FeIr2Mg in P4/mmm, No. 123, Fe_Ir⁰, 32-atom supercell, elemental reference states by DFT (PBEsol) -> formation energy 0.62 eV